First-principles data

ReIr5 (Cmmm)
functional: HSEsol
lowest ω_opt(Γ) (< 0 if imaginary): 102.2 cm-1

MgAgAl4 (C2/m), biaxially strained by +2.4% in the (001) plane, cell otherwise fixed
functional: EAM (force field)
lowest ω_opt(Γ) (< 0 if imaginary): 44.52 cm-1